{"compound": "LaBiAl2O6", "space_group": "P4/nbm", "method": "r²SCAN", "electron effective mass [electron masses]": 0.59}